Simulation summary

Q: What does r2SCAN+rVV10 give for monoclinic H$_{3}$NRb$_{2}$Sn$_{2}$ (space group P2$_{1}$/c)?
A: The mean Bader charge (Rb) is 0.76 e, the mean Bader charge (Sn) is -0.69 e, the mean Bader charge (N) is -1.23 e and the mean Bader charge (H) is 0.36 e.

Q: What does r2SCAN meta-GGA give for hexagonal Gd-Ni-Zn compound GdNiZn (space group P$\bar{6}$2m)?
A: The states at the Fermi level is 0.69 per eV per atom.

Q: What does HSE06 hybrid DFT give for monoclinic CLa$_{3}$Te$_{2}$ (space group C2/c)?
A: The calculated band gap with spin-orbit coupling is 0.00 eV.

Q: What does r2SCAN meta-GGA give for triclinic Pd-Cu-Au compound Pd$_{7}$CuAu$_{4}$ (space group P$\bar{1}$)?
A: The states at the Fermi level is 0.84 per eV per atom.

Q: What does r2SCAN meta-GGA give for cubic Zr-Ag-Zn compound ZrAg$_{2}$Zn (space group F$\bar{4}$3m)?
A: The states at the Fermi level per eV per atom of its element (Zr 4d) is 1.09, the states at the Fermi level per eV per atom of its element (Ag 4d) is 0.062 and the states at the Fermi level per eV per atom of its element (Zn 3d) is 0.014.

Task: estimate the r2SCAN meta-GGA result for Nb2InC MAX phase (space group P63/mmc).
Answer: mean Bader basin volume (Nb) 14.4 Å³, mean Bader basin volume (In) 23.0 Å³ and mean Bader basin volume (C) 11.4 Å³

Q: What does r2SCAN meta-GGA give for rhombohedral Ba$_{3}$Pt$_{7}$B$_{2}$ (barium platinum boride) (space group R$\bar{3}$m)?
A: The mean Bader basin volume (Ba) is 21.8 Å³, the mean Bader basin volume (Pt) is 20.6 Å³ and the mean Bader basin volume (B) is 6.6 Å³.

Q: What does r2SCAN meta-GGA give for KAlW2O8 (space group P-3m1)?
A: The calculated band gap is 5.20 eV.

Q: What does r2SCAN meta-GGA give for Ca3Ir4Si4 (space group I-43m)?
A: The energy of formation is -0.97 eV per atom.

Q: What does r2SCAN+U+rVV10 give for monoclinic KZnMnCl$_{5}$ (potassium zinc manganese chloride) (space group C2/c)?
A: The field gradient Vzz (K) is 1.98 ×10²¹ V/m², the field gradient's asymmetry (K) is 0.13, the quadrupole coupling size (K) is 2.88 MHz, the highest NQR line (K) is 1.45 MHz, the field gradient Vzz (Zn) is -1.28 ×10²¹ V/m² and the field gradient's asymmetry (Zn) is 0.83.

Q: What does r2SCAN+rVV10 shifted to the HSE06 gap give for tetragonal Cd$_{2}$BiI (cadmium bismuth iodide) (space group I$\bar{4}$2d)?
A: The refractive index at long wavelengths is 3.10, the electronic permittivity is 9.63, the refractive index at 589 nm is 3.73, the birefringence at long wavelengths is 0.251, the birefringence at 589 nm is 0.720 and the onset of direct absorption at 1 per μm is 0.65 eV.

Q: What does HSE06 hybrid DFT give for trigonal CdIr$_{2}$O$_{6}$ (cadmium iridium oxide) (space group P$\bar{3}$1m)?
A: The sizes of the largest moments within atomic spheres (Ir) is 0.81 μB and the sizes of the largest moments within atomic spheres (O) is 0.26 μB.

Task: estimate the r2SCAN+rVV10 result for rhombohedral Rb$_{3}$KCaCl$_{6}$ (rubidium potassium calcium chloride) (space group R$\bar{3}$c).
Answer: mean electron mass 0.46 electron masses

Task: estimate the r2SCAN meta-GGA result for orthorhombic GaGeSiV$_{9}$ (space group Pmm2).
Answer: energy of formation -0.37 eV per atom

Q: What does r2SCAN shifted to the HSE06 gap+SOC give for tetragonal Pb$_{2}$SnCl$_{6}$ (lead tin chloride) (space group P4$_{2}$/mnm)?
A: The refractive index at 589 nm (across c) is 2.22 and the refractive index at 589 nm (along c) is 2.18.

Q: What does r2SCAN meta-GGA give for hexagonal Zr-Rh-Ga compound ZrRhGa (space group P6$_{3}$/mmc)?
A: The unscreened plasma energy of free electrons is 4.77 eV, the least unscreened plasma energy over polarisations is 4.18 eV, the lowest plasmon is 16.67 eV, the plasmonic quality −ε1/ε2 at 633 nm is 0.09, the sunlight absorbed by an opaque piece is 40 % and the daylight through a 10 nm film is 27 %.